Computed values

At the r2SCAN level, interstitial Al in Zr8C4O3 (C2/m) (remark: with one O atom pushed out of its site, with the framework broken) shows a single-atom aluminum binding energy in the host of -3.30 eV.